Compound; Symmetry; Case; experiment; Functional; Result
CsNb₃SnSb₂; P3̄m1; -; -; r2SCAN+rVV10; energy of formation -0.38 eV per atom
CsBeNbSe4; I-4; (130) surface; -; r2SCAN meta-GGA; surface energy 0.13 J/m²
ZnNi₁₂O₆(OH)₈F₆; C2/m; -; -; r2SCAN+U; volume 8.9 Å³ per atom
LiRuO2; C2/m; -; -; r2SCAN meta-GGA; "density 6.29 g/cm³; energy above competing phases 86 meV/atom; cohesive energy 4.82 eV/atom"
Ir₂Sn₂Sb; P6₃/mmc; (202̄1) surface plane; -; r2SCAN meta-GGA; work function 4.71 eV
BTe; C2/m; -; -; HSE06+D3; energy of formation 0.10 eV per atom
ordered Sc₂Te₀.₅Se₂.₅; Fdd2; -; -; r2SCAN+rVV10; energy of formation -1.88 eV per atom
MgGa₂Te₄; I4̄; -; -; HSE06 hybrid DFT; "calculated least direct gap 2.37 eV; calculated band gap with spin-orbit coupling 1.96 eV"
Sc₃TaC₂; R3̄m; -; -; r2SCAN meta-GGA; energy of formation -0.56 eV per atom
Cu₁₃Be₃Ge₂; P6̄m2; (0001) surface plane; -; RPBE; "adsorption energy of Cl by RPBE -0.98 eV; adsorption energy of OH by RPBE -1.43 eV; adsorption energy of Cl less that of OH by RPBE 0.45 eV"
In8AsP7; Pm; interstitial H; -; r2SCAN+rVV10, against HSE06's band edges; "defect's donor level, below the conduction-band bottom 0.25 eV; defect's acceptor level, above the valence-band top 1.04 eV; defect's deepest level, from the nearer band edge 0.25 eV; formation energy of interstitial H⁺ at the valence-band top 0.98 eV"
Mn₁₆CoNi₃Bi₈; P422; -; -; r2SCAN meta-GGA; "density 8.62 g/cm³; energy above competing phases 31 meV/atom; cohesive energy 3.25 eV/atom; states at Fermi level 0.24 per eV per atom"
MgHg₂Cd₈RhS₁₂; P1; -; -; r2SCAN+rVV10; net moment 0.00 μB per atom
NaZr₆Co₃NiSiAs₆; P3m1; -; -; r2SCAN meta-GGA; "density 6.33 g/cm³; energy above competing phases 71 meV/atom; cohesive energy 5.14 eV/atom; states at Fermi level 0.11 per eV per atom"
rutile molybdenum(IV) oxide; -; -; formation enthalpy -1.879 eV/atom (tetragonal, TiO2 type, 298 K); r2SCAN+U; energy of formation -2.05 eV per atom
Na2VCl6; P-3; -; -; HSE06 hybrid DFT; calculated band gap 2.25 eV